Computed values

r2SCAN + T-matrix and Boltzmann transport gives the point defect Ga_C in 3C-CSi (q = +1, 2S = 2, no scattering by free electrons or holes) (remark: this method missed its lab check on dopants that give free carriers; the defect's scattering is probably a little low; leaves out scattering by the defect's spin or reorientation; may not be converged in the phonon mesh; rough, as its electronic state depends on the k-points) a k_L (300 K, defect conc. 1e17 cm⁻³) of 498 W/m-K, a phonon thermal conductivity at 300 K and a defect density of 1 × 10¹⁸ cm⁻³ of 458 W/m-K, a lattice heat conductivity for 1 × 10¹⁹ defects per cubic centimeter at 300 K of 336 W/m-K and a κ_L at 300 K with 1 × 10²⁰ defects/cm³ of 165 W/m-K.
HSE06 on r2SCAN geometries gives an O atom (bonded to 2 In and 1 Zn; to 2 In and 2 Zn without the defect; 2.67 Å from the defect) at an O vacancy holding two H (charge +2; as one H on metal and a hydroxyl; the missing O was bonded to 1 In, 1 Ga and 2 Zn; nearest metals Ga at 1.9 Å, Zn at 2.0 Å, In at 2.6 Å, Ga at 3.3 Å and Zn at 3.5 Å) in amorphous phase of In-Ga-Zn-O with 1:1:4 cation stoichiometry (remark: such values missed their lab check; a learned potential made the glass; the structure isn't a minimum in HSE06) a ¹⁷O QCC (C_Q) of 5.55 MHz.